First-principles data

α-cristobalite SiO2 cut along the (101) plane and hydroxylated to 4.9 Q³ Si–OH groups per nm², etch step (*O)3SiH + HF(g) + H2O(g) → (*O)3SiF + H2(g) + H2O(g) (HF replacing H, with H2O as the proton's relay), 1.63 nm² surface cell by r2SCAN+rVV10 => Si-F distance at the transition state (a bond that the reaction forms) 1.80 Å, O-H distance at the transition state (a bond that the reaction forms) 1.00 Å, H-H distance at the transition state (a bond that the reaction forms) 1.34 Å, scissile F–H bond length in the transition structure 1.60 Å, scissile O–H bond length in the transition structure 1.03 Å, scissile Si–H bond length in the transition structure 1.55 Å
an adlayer of Cp on W(110), 1.78 nm² cell by RPBE//rev-vdW-DF2 (remark: not checked against measurements) => average formation energy per adsorbate with respect to CH4 and H2 gases, 0.6 adsorbates/nm² 5.31 eV, average formation energy per adsorbate with respect to CH4 and H2 gases, 1.1 adsorbates/nm² 5.37 eV, average formation energy per adsorbate with respect to CH4 and H2 gases, 1.7 adsorbates/nm² 5.41 eV, average formation energy per adsorbate with respect to CH4 and H2 gases, 2.2 adsorbates/nm² 5.46 eV, average formation energy per adsorbate with respect to CH4 and H2 gases, 2.8 adsorbates/nm² 5.55 eV, average formation energy per adsorbate with respect to CH4 and H2 gases, 3.4 adsorbates/nm² 5.84 eV
hydroxylated anatase TiO2(001) with 4.7 terminal OH/nm², reaction O-H* + O-Ti(OiPr)3* → (O)2Ti(OiPr)2* + iPrOH (later ligand exchange; following O-H* + Ti(OiPr)4 → O-Ti(OiPr)3* + iPrOH; the grafted Ti is bonded to one O and one OH of the surface), 1.28 nm² surface cell by r2SCAN+rVV10 => ZPE correction to the barrier -0.09 eV, zero-point correction to ΔE_rxn, to the separated products -0.03 eV
InAs:Mg (F-43m, N_Mg = 2.8×10²⁰ cm⁻³, 1.56% of In sites), periodic doping, neutral charge state, lattice vectors held at pristine r2SCAN+rVV10 values, SOC off by TASK on r2SCAN geometries (remark: not checked against measurements) => band velocity at the Fermi surface normalized to the undoped band's (corrected for the dopant array's band folding) 0.98, spectral weight of the unfolded band at the Fermi surface 99 %, magnesium admixture in the band at the Fermi energy 0.2 %, projected weight of the undoped band on the atom to be replaced, at the Fermi surface 0.4 %